titanium-doped α-Ga₂O₃ (R-3c), 3.12% Ga-site substitution, 1.3×10²¹ cm⁻³, periodic array of neutral dopants, undoped r2SCAN lattice, site symmetry 1, no SOC | r2SCAN meta-GGA (remark: not checked against measurements; another form is close in energy, and other methods may prefer it; dopant states pin the Fermi level, so the carrier count is an estimate) | average energy of the lowest majority-spin Ti d-like level in the conduction band referenced to the VBM: 3.78 eV | low-energy edge of the first majority-spin titanium d level in the conduction band, referenced to the valence band top: 3.77 eV | E_top − E_VBM of the lowest majority-spin Ti d resonance in the conduction band: 3.78 eV | occupation of the lowest majority-spin Ti d state in the CB: 93 % | titanium share of the lowest majority-spin Ti d band in the conduction band: 87 %